crystal & symmetry & theory & remark & squared Drude plasma energy (along a) [eV²] & squared Drude plasma energy (along c) [eV²] \\
\hline
LiPt & P-6m2 & DFT (r2SCAN) & not checked against measurements & 68.2 & 11.8 \\
Cu$_3$Sn intermetallic & P6$_3$/mmc & r²SCAN + SOC & not checked against measurements & 53.0 & 53.4 \\